Simulation summary

Compound; Symmetry; System; Theory; Result
zinc hafnium nitride (ZnHf23N12); Pmm2, No. 25; -; DFT-r2SCAN; enthalpy of formation -1.26 eV per atom
scandium platinum silicide (ScPtSi); Pnma, No. 62; neutral Pt monovacancy, Pt-rich; DFT-PBEsol; E_form 3.41 eV